{"compound": "Nb4NiGa", "space_group": "P4/mcc, no. 124", "method": "DFT (PBEsol)", "density of states within about 0.4 eV of the Fermi energy [states/eV per atom]": 0.850}
{"compound": "Ti2Ni", "space_group": "I4/mcm, no. 140", "method": "DFT (PBEsol)", "density of states within about 0.4 eV of the Fermi energy [states/eV per atom]": 1.507}
{"compound": "ScNb2B6", "space_group": "P-31m, no. 162", "system": "neutral vacancy on the boron sublattice (V_B), 54-atom supercell, referenced to the pure elements", "method": "PET-MAD-S 1.6 (machine-learned potential)", "formation energy E_f [eV]": 1.72}
{"compound": "SnGe4Si", "space_group": "Pm", "system": "neutral Si-on-Sn antisite (next to 4 Ge), 24-atom cell, from the pure elements", "method": "r2SCAN meta-GGA", "formation energy E_f [eV]": -0.06}